Simulation summary

crystal & space group & theory & result \\
\hline
MgOsZnH6 & F-43m & r2SCAN+D3 & magnetic moment 0.00 μ_B/atom \\
Rb2SnBr4 & Cmce & r2SCAN+rVV10 & energy separation between the highest and second-highest valence bands at the VBM k-point 1.83 eV; minimum CB to CB+1 separation ΔE_min around the CBM 0.28 eV; smallest energy separation to the next band among states near the valence band maximum 1.69 eV; heavier-carrier mean m* 0.34 m₀ \\